Calculated properties

bilayer HfTe$_2$ by r2SCAN+rVV10 → normal stiffness 52.5 GPa/nm, shear stiffness 19.5 GPa/nm, gap between the layers' outermost nuclei 3.288 Å
a-HfO$_2$/crystalline Ir$_3$Sc interface, with 2 O/nm² at the interface by r2SCAN with HSE06 band edges (remark: a learned potential made the glass; doubtful) → hole barrier 3.423 eV
Pnma MoO$_3$(100)/F$\bar{4}$3m ZnSe(110) interface by r2SCAN+rVV10 → work of separation 0.28 J/m², shortest distance across 2.15 Å, interface dipole 0.40 eV
F$\bar{4}$3m GaSb(110)/R$\bar{3}$m RbNdS$_2$(10$\bar{1}$4) interface by r2SCAN+rVV10 → work of separation 0.40 J/m², shortest distance across 2.40 Å, interface dipole 1.10 eV
Ga$_2$AsSb(001) with a Mg$_2$Au overlayer by r²SCAN → interface energy 0.48 J/m²
Ti(0001)/LaScO$_3$(100) interface by r2SCAN+rVV10 with HSE06 band edges → electron barrier 1.15 eV
C2/c Ba$_2$ZnO$_3$(001) covered by Fm$\bar{3}$m NiO(100) by r2SCAN+rVV10 with HSE06 band edges → valence offset (film less substrate) 0.39 eV, conduction offset (film less substrate) 0.55 eV
R3m InSe(0001) covered by P6$_3$/mmc Tb(0001) by r2SCAN+rVV10 with HSE06 band edges (remark: this method failed a lab check: a barrier's change between two metals on one substrate; 4f levels left out) → electron barrier 0.66 eV, hole barrier 0.47 eV
P6$_3$/mmc MnBi(10$\bar{1}$0)/I$\bar{4}$2m Cu$_2$CdGeTe$_4$(110) interface by r2SCAN+rVV10 (remark: this method failed a lab check: work of separation) → work of separation 0.76 J/m²
F$\bar{4}$3m CdTe(100)/P4$_3$2$_1$2 Y$_2$Ge$_2$O$_7$(001) interface by r2SCAN+rVV10 → shortest distance across 2.19 Å
Si(100) with an α-FeSi$_2$ overlayer, with segregated B by r²SCAN → interface energy 1.35 J/m²
junction between Si$_{0.65625}$Ge$_{0.3125}$Sn$_{0.03125}$ and Si$_{0.5}$Ge$_{0.5}$ on Si$_{0.5}$Ge$_{0.5}$(001) by HSE06 + SOC → electron barrier from the first layer into the second 0.099 eV, hole barrier from the first layer into the second -0.066 eV, calculated first layer's gap 0.935 eV, calculated second layer's gap 0.968 eV
CuPd(110)/Mo$_2$C(111) interface by r2SCAN+rVV10 → work of separation 3.35 J/m², work of adhesion (at most twice the metal's surface energy) 3.35 J/m², contact angle 44 degrees, spacing 1.58 Å
P2$_1$/c La$_2$SiO$_5$(100)/Fm$\bar{3}$m Ni(110) interface by r2SCAN+rVV10 (remark: this method missed its lab check) → electronic permittivity of the film along the normal 3.68
Si(110) with a Ca$_5$Si$_3$ overlayer, with segregated Ga by r2SCAN with HSE06 band edges (remark: this method failed its lab check) → electron barrier 0.74 eV, hole barrier 0.38 eV
a-Si$_{0.7}$Y$_{0.3}$O$_{1.85}$/GaAs gate stack by dielectric-dependent PBE0 (remark: a learned potential made the glass; this method failed its lab check) → calculated insulator gap 7.811 eV
a-HfO$_2$/largely disordered Ti$_3$Ni interface, with 7 O/nm² at the interface by r2SCAN with HSE06 band edges (remark: a learned potential made the glass; doubtful) → hole barrier 4.381 eV
Si(111) with a Nb$_3$Pt overlayer by r2SCAN with HSE06 band edges (remark: this method failed its lab check) → electron barrier 0.50 eV, hole barrier 0.62 eV
P$\bar{6}$m2 MoP(0001)/P$\bar{6}$2m Pd$_2$Si(0001) interface by r2SCAN+rVV10 → work of separation 4.40 J/m², shortest distance across 2.71 Å, contact potential -0.30 eV
I4/mmm SrGa4(112) on P42/m PdS(001) by r2SCAN+rVV10 with HSE06 band edges (remark: this method failed a lab check: a barrier's change between two metals on one substrate) → electron barrier -0.15 eV, hole barrier 1.04 eV
Pm-3m LaAlO3(110) on F-43m ZnS(110) by r2SCAN+rVV10 → work of separation 1.38 J/m², shortest distance across 1.99 Å, interface dipole -1.49 eV
R$\bar{3}$ MgPdF$_6$(01$\bar{1}$2) covered by I4/mmm MoSi$_2$(001) by r2SCAN+rVV10 with HSE06 band edges (remark: this method failed a lab check: a barrier's change between two metals on one substrate) → electron barrier 0.59 eV, hole barrier 3.65 eV
P$\bar{4}$m2 AlGaAs$_2$(100) [zincblende (110)]/Fd$\bar{3}$m Ge(110) interface by r2SCAN+rVV10 → work of separation 2.14 J/m², shortest distance across 2.47 Å, interface dipole -0.29 eV
P6$_3$/mmc Be(0001)/Pnma LaYO$_3$(110) interface by r2SCAN+rVV10 → shortest distance across 1.62 Å, interface dipole 4.49 eV